When Sn₃SSe₅ (P3m1) ((0001)-plane biaxial strain: +1%) is calculated with PBE+D3(BJ), the out-of-plane strain normal to (0001) is -1.134 %.

We ran PBE+D3(BJ) on MoSeS (P-6m2) ((0001)-plane biaxial strain: -0.75%) and found that its out-of-plane strain normal to (0001) is 0.286 %.

When AlGaNP (P3m1) ((0001)-plane biaxial strain: -2%) is calculated with DFT (PBEsol), the out-of-plane strain normal to (0001) is 0.958 %.

When HfZrMoN3 (P3m1) (+1.2% biaxial strain in the (0001) plane) is calculated with DFT-LDA, the out-of-plane strain normal to (0001) is -0.912 %.

When TaSiC2 (P63mc) (+2.4% biaxial strain in the (0001) plane) is calculated with DFT (PBEsol), the out-of-plane strain normal to (0001) is -1.816 %.

We ran PBE+D3(BJ) on ZrPCl (P3m1) (-1.2% biaxial strain in the (0001) plane) and found that its out-of-plane strain normal to (0001) is 0.522 %.

When Ni₆As₂P (P-6) ((0001)-plane biaxial strain: +1.5%) is calculated with DFT (PBEsol), the out-of-plane strain normal to (0001) is -2.029 %.

We ran PBE+D3(BJ) on In3GaSe3S (P3m1) (-0.75% biaxial strain in the (0001) plane) and found that its out-of-plane strain normal to (0001) is 0.456 %.

We ran DFT (PBEsol) on Au5Ag6In3 (P3m1) (-2.25% biaxial strain in the (0001) plane) and found that its out-of-plane strain normal to (0001) is 2.392 %.

We ran PBE+D3(BJ) on WMo3S4Se4 (P3m1) (+1.2% biaxial strain in the (0001) plane) and found that its out-of-plane strain normal to (0001) is -0.431 %.

We ran PBE+D3(BJ) on SnZrHfS₆ (P3m1) ((0001)-plane biaxial strain: +2%) and found that its out-of-plane strain normal to (0001) is -1.036 %.

We ran DFT (PBEsol) on Na3As-type Rb₃Sb ((0001)-plane biaxial strain: -1.2%) and found that its out-of-plane strain normal to (0001) is 0.376 %.

When ordered AlP₀.₅As₀.₅ (R3m) ((0001)-plane biaxial strain: +3%) is calculated with DFT (PBEsol), the out-of-plane strain normal to (0001) is -1.558 %.

We ran DFT (PBE) on RuScP (P-62m) ((0001)-plane biaxial strain: +2%) and found that its out-of-plane strain normal to (0001) is -1.389 %.

We ran DFT (PBEsol) on VAlN₂H (P-6m2) ((0001)-plane biaxial strain: -1%) and found that its out-of-plane strain normal to (0001) is 0.171 %.

We ran DFT (PBEsol) on Ti2NbN3 (P-3m1) (+0.8% biaxial strain in the (0001) plane) and found that its out-of-plane strain normal to (0001) is -0.663 %.

We ran PBE+D3(BJ) on WMo₃S₅Se₃ (P3m1) ((0001)-plane biaxial strain: +0.8%) and found that its out-of-plane strain normal to (0001) is -0.282 %.

We ran r2SCAN meta-GGA on ordered Ta₀.₅Nb₀.₅C (P-6) ((0001)-plane biaxial strain: +0.8%) and found that its out-of-plane strain normal to (0001) is -0.672 %.

We ran DFT (PBE) on ordered Mg₀.₅Zn₀.₅O (R-3m) ((0001)-plane biaxial strain: +0.75%) and found that its out-of-plane strain normal to (0001) is -0.426 %.

When Ga₆AsN₅ (P31m) ((0001)-plane biaxial strain: +0.8%) is calculated with DFT (PBE), the out-of-plane strain normal to (0001) is -0.359 %.

When NaLiTaNbO6 (R3) (-0.75% biaxial strain in the (0001) plane) is calculated with DFT (PBEsol), the out-of-plane strain normal to (0001) is 0.470 %.

When 3R-MoSe2 (R3m) (-1.5% biaxial strain in the (0001) plane) is calculated with PBE+D3(BJ), the out-of-plane strain normal to (0001) is 0.937 %.

We ran DFT (PBEsol) on MoW₄NbC₆ (P-6m2) ((0001)-plane biaxial strain: -1%) and found that its out-of-plane strain normal to (0001) is 0.380 %.

We ran DFT (PBEsol) on Zn₂Cd₂S₃Se (P3m1) ((0001)-plane biaxial strain: +1%) and found that its out-of-plane strain normal to (0001) is -0.741 %.